slab model of the monoclinic HfO2 (111) surface (P21/c, free-standing, 8 cation layers), in-plane lattice relaxed, with areas as cut, bare by one-shot HSE06 on r2SCAN+rVV10 orbitals and geometries (remark: this method missed its lab check; the k-mesh can miss a band edge) -> ionisation potential from the bulk valence band maximum averaged over the two faces 8.11 eV
t-ZrO2 (001) slab in vacuum (P42/nmc, 6 cation layers), indexed on a 3.6 × 3.6 × 5.2 Å cell, with 1 H2O taken up on each face per 26 Å² cell by r2SCAN+rVV10 (remark: not checked against measurements; the film left that phase as it relaxed, and what it became depends on the search; sensitive to the arrangement of H; the k-mesh can miss a band edge) -> ionisation energy (mean of both faces) 7.13 eV, EA (average of both surfaces) 2.69 eV, calculated E_g (counting any surface states) 4.44 eV